## 3R-CaSi2 (R-3m), Ni substituting for Si, under -1.2% of biaxial strain in the (0001) plane, 1 in 32
r2SCAN results
substitution energy E$_{sub}$: 1.23 eV

## TaAl$_{3}$, (100)-oriented film, approximately 8 Å thick, with In on the outermost Al sites
PBE results
calculated band gap: 0.00 eV